Calculated properties

crystal  case  theory  remark  result
regular Si–O bond near the SiO$_2$/4H-SiC interface on the polar faces, model 4  1.4 Å into the amorphous SiO2 from interface 1, the Si face, (0001), of 4H-SiC against SiO2, total charge 0, reaction: Si-O + H2 → Si-H + H-O  HISS + transition-state theory with a kT/h prefactor  one path at one site in one model; not checked against measurements  log10 of the zero-point-corrected forward rate per second (at 125 °C) -19.3; log10 of the zero-point-corrected forward rate per second (at 400 °C) -5.9; log10 of the zero-point-corrected reverse rate per second (at 125 °C) 1.4; log10 of the zero-point-corrected reverse rate per second (at 400 °C) 6.3
V_O defect in the interface region of HfSiO$_4$ on Si(001)  7.1 Å into the amorphous HfSiO4 from interface 1, the upper (001) face of Si against HfSiO4, total charge +1, reaction: H in the O vacancy → the vacancy + H on a nearby anion  r²SCAN + transition-state theory with a kT/h prefactor  one path at one site in one model; not checked against measurements  log10 of the zero-point-corrected forward rate per second (at 125 °C) -18.1; log10 of the zero-point-corrected forward rate per second (at 400 °C) -5.2